Simulation summary

Formula & measured & Functional & Length of lattice vector a [Å] & Volumetric mass density [g/cc] & Mean NN distance [Å] & Mean bond length at the Ca site for 6-fold coordination [Å] \\
\hline
rock-salt CaTe & a = 6.34 Å (rock-salt, 298 K), density 4.33 g/cm³ (B1) & r2SCAN meta-GGA & 6.390 & 4.269 & 3.195 & 3.195 \\